Calculations on C(Si)–H(i) in elemental silicon (charge +1, C3v symmetry, local vibrational mode: the 3rd highest of 4, 2-fold degenerate) with PBEsol at r2SCAN's lattice yield a harmonic mode frequency ω at a supercell size of 64 sites of 617 cm^-1.
Calculations on a gain peak (mostly the O-H stretch of weakly hydrogen-bonded OH bonded to Si; the 4th highest in wavenumber of 4 such) in the infrared difference spectrum (after less before, reacting groups only, field normal to the surface, 20 cm-1 line width) of the step O-H* + MoOCl4 → O-MoOCl3* + HCl on (101) surface of α-cristobalite SiO2 with 4.9 Q³ silanols/nm² (computational cell 1.6 nm² in area) with r2SCAN+rVV10 (remark: such values missed their lab check in r2SCAN+rVV10; the product may have lower forms) yield a wave number (harmonic) of 3672 cm^-1.
Calculations on the band of the O-H stretch of OH bonded to two Hf (one mode per cell) at the reacting site before the step O-H* + SiMe3(NMe2) → O-SiMe3* + HNMe2 on hydroxylated m-HfO2(001) surface at a bridging OH coverage of 7.6 nm⁻² (computational cell 1.1 nm² in area) with DFT (PBEsol) (remark: such values missed their lab check in r2SCAN+rVV10) yield a wave number (harmonic) of 3712 cm^-1.
Calculations on the band of the bend of NH bonded to two Si (the higher in wavenumber of 2 such; one mode per cell) at the reacting site before the step N-H* + Hf(NEtMe)4 → N-Hf(NEtMe)3* + HNEtMe on β-Si3N4(0001) (NH2: 6.0 nm⁻², NH: 6.0 nm⁻²) (computational cell 1.5 nm² in area) with DFT (PBEsol) (remark: such values missed their lab check in r2SCAN+rVV10) yield a wave number (harmonic) of 1195 cm^-1.
With hybrid DFT (HSE06), we obtain for Ga on Ge's site next to P on Ge's site in diamond-cubic Ge in Fd-3m (at the measured lattice, charge 0, C3v symmetry, local vibrational mode: the highest of 2, 2-fold degenerate) a vibrational wavenumber in the harmonic approximation using a cell with 64 sites and a single k point of 352 cm^-1.
Calculations on C(O)–Ga(Al) in α-aluminum(III) oxide (charge -1, C1 symmetry, local vibrational mode: the only one) with DFT (r2SCAN) (remark: its lab check passed, but had no case like this) yield a wave number within the harmonic approximation of 979 cm^-1 and a vibrational frequency in the harmonic approximation with the defect's C labelled as ¹³C rather than ¹²C of 948 cm^-1.
With RPBE at r2SCAN's lattice, we obtain for C(i)–N(i) in 4H-carborundum (4H polytype, charge -1, C1 symmetry, local vibrational mode: the 3rd highest of 7) a wave number within the harmonic approximation of 1069 cm^-1.